First-principles data

[HSE06] MgInAlTe4 (I-4), +2% uniaxial strain along [100], other dimensions held: calculated lowest direct bandgap = 2.381 eV